Simulation summary

Q: What does TASK give for an O vacancy near the interface of amorphous Al2O3 on amorphous SiO2 (4.1 Å into the amorphous Al2O3 from interface 2, at a site bonded to 3 Al) (remark: one site in one model; includes a wider rearrangement of the stack; the carrier is trapped on other atoms nearby; not converged with the cell's size; an unsure charge correction; a lower structure may be missing; the same calculation in HSE06 missed its lab check)?
A: The effective correlation energy U (negative for negative-U behavior), charge state +1 is 1.03 eV.

Q: What does HISS give for N_O in low-density a-InGaZnO4 (5.24 g/cm³) (site: O, original bonds: O–Zn 1.86 Å, O–Zn 1.89 Å, O–In 2.05 Å) (remark: a learned potential made the glass; not checked against measurements, and a related check on crystals missed; a single hole may be bound too weakly; one site in one model)?
A: The U_eff is 1.26 eV.